DFT results

Stillinger-Weber (force field) run on Cd6SeS5 [P31m, No. 157] finished: arithmetic mean of the Voigt and Reuss shear moduli = 39.73 GPa, aggregate Young's modulus Y (VRH) = 97.56 GPa, max. Γ phonon freq. (computed cell) = 377.9 cm^-1, ΔH_mix relative to CdSe (P63mc) and CdS (P63mc) = 2.066 meV/atom, ν_H = 0.228, longitudinal wave speed c_L in a polycrystal = 4.748 km/s
PBE+D4 run on GaAl3PSb3 [Amm2, No. 38] finished: arithmetic mean of the Voigt and Reuss shear moduli = 34.05 GPa, aggregate Young's modulus Y (VRH) = 85.99 GPa